First-principles data

compound; space group; method; result; expt.
monoclinic TaVGe2; Pm, monoclinic; r2SCAN; "density ρ 9.35 g cm⁻³; ΔE vs. competing phases 109 meV atom⁻¹; cohesion energy 5.34 eV atom⁻¹; density of states at the Fermi level 0.34 per eV per atom"; -
tetragonal SrTiC; P4/nmm, tetragonal; r2SCAN; "density ρ 3.11 g cm⁻³; ΔE vs. competing phases 146 meV atom⁻¹; cohesion energy 5.21 eV atom⁻¹; density of states at the Fermi level 0.43 per eV per atom"; -
Ba3Sb2P4; P21; r2SCAN; "density ρ 4.66 g cm⁻³; ΔE vs. competing phases 46 meV atom⁻¹; cohesion energy 3.68 eV atom⁻¹"; -
tetragonal ZrNb3Fe8; I-42d, tetragonal; r2SCAN; "density ρ 8.08 g cm⁻³; ΔE vs. competing phases 19 meV atom⁻¹; cohesion energy 5.25 eV atom⁻¹; density of states at the Fermi level 0.79 per eV per atom"; -
triclinic BiP2O6F; P-1, triclinic; r²SCAN+rVV10; "density ρ 5.00 g cm⁻³; ΔE vs. competing phases -3 meV atom⁻¹; cohesion energy 5.03 eV atom⁻¹"; -
triclinic Cu2SnTaTe5; P-1, triclinic; r²SCAN+rVV10; "density ρ 6.84 g cm⁻³; ΔE vs. competing phases 56 meV atom⁻¹; cohesion energy 3.86 eV atom⁻¹; density of states at the Fermi level 0.21 per eV per atom"; -
trigonal AgZn2InSe4; P3m1, trigonal; r²SCAN+rVV10; "density ρ 6.18 g cm⁻³; ΔE vs. competing phases 35 meV atom⁻¹; cohesion energy 3.13 eV atom⁻¹"; -
monoclinic MnWO3(SeO4); C2/m, monoclinic; r²SCAN+U+rVV10; "density ρ 5.47 g cm⁻³; ΔE vs. competing phases 167 meV atom⁻¹"; -
rhombohedral Ga2GeO5; R-3m, rhombohedral; r2SCAN; "density ρ 4.92 g cm⁻³; ΔE vs. competing phases 199 meV atom⁻¹; cohesion energy 4.76 eV atom⁻¹"; Ga2GeO5 (Pnnm): density 4.98 g/cm³
trigonal CuPtMo2S6; P-3m1, trigonal; r²SCAN+rVV10; "density ρ 6.13 g cm⁻³; density of states at the Fermi level 0.18 per eV per atom"; -
orthorhombic KSrRhNbO6; Fdd2, orthorhombic; r2SCAN; "density ρ 5.60 g cm⁻³; ΔE vs. competing phases 47 meV atom⁻¹; cohesion energy 5.45 eV atom⁻¹; density of states at the Fermi level 0.19 per eV per atom"; -
triclinic Ra2BaIrO6; P-1, triclinic; r2SCAN; "density ρ 8.57 g cm⁻³; ΔE vs. competing phases -44 meV atom⁻¹; cohesion energy 5.09 eV atom⁻¹"; -
hexagonal NdNi2SbO6; P63/m, hexagonal; r²SCAN+U+rVV10; "density ρ 6.88 g cm⁻³; ΔE vs. competing phases 42 meV atom⁻¹"; -
cubic Ti7CrC8; Fm-3m, cubic; r2SCAN; "density ρ 5.03 g cm⁻³; ΔE vs. competing phases 32 meV atom⁻¹; cohesion energy 6.90 eV atom⁻¹; density of states at the Fermi level 0.34 per eV per atom"; -
BaHfWO6; P-1; r2SCAN; "density ρ 6.88 g cm⁻³; ΔE vs. competing phases 54 meV atom⁻¹; cohesion energy 6.84 eV atom⁻¹"; -
2H-NbSe2; P63/mmc; r²SCAN+rVV10; "density ρ 6.14 g cm⁻³; ΔE vs. competing phases -46 meV atom⁻¹; cohesion energy 5.07 eV atom⁻¹; density of states at the Fermi level 0.28 per eV per atom"; density 6.25 g/cm³
Lu2Y2FeCo3C4; P-4m2; r2SCAN; "density ρ 7.51 g cm⁻³; ΔE vs. competing phases 31 meV atom⁻¹; cohesion energy 5.88 eV atom⁻¹; density of states at the Fermi level 0.43 per eV per atom"; -
monoclinic HoGaBr6; C2/c, monoclinic; r²SCAN+rVV10; "density ρ 4.16 g cm⁻³; ΔE vs. competing phases 24 meV atom⁻¹"; -
monoclinic LaVF7; C2/c, monoclinic; r²SCAN+U+rVV10; "density ρ 4.38 g cm⁻³; ΔE vs. competing phases 21 meV atom⁻¹"; -
Cs2NaInBi2; Ibam; r2SCAN; "density ρ 5.43 g cm⁻³; ΔE vs. competing phases -49 meV atom⁻¹; cohesion energy 2.14 eV atom⁻¹"; -
monoclinic MnZrSe3; P21/m, monoclinic; r²SCAN+rVV10; "density ρ 5.43 g cm⁻³; ΔE vs. competing phases 40 meV atom⁻¹; cohesion energy 4.78 eV atom⁻¹"; -
GaP3N6; P21/c; r²SCAN+rVV10; "density ρ 3.86 g cm⁻³; ΔE vs. competing phases 62 meV atom⁻¹; cohesion energy 4.70 eV atom⁻¹"; -
cubic InAl3As4; P-43m, cubic; r2SCAN; "density ρ 4.26 g cm⁻³; ΔE vs. competing phases 11 meV atom⁻¹; cohesion energy 3.64 eV atom⁻¹"; -
orthorhombic Ba3Ti2O7; Fmm2, orthorhombic; r2SCAN; "density ρ 5.96 g cm⁻³; ΔE vs. competing phases 5 meV atom⁻¹; cohesion energy 6.28 eV atom⁻¹"; -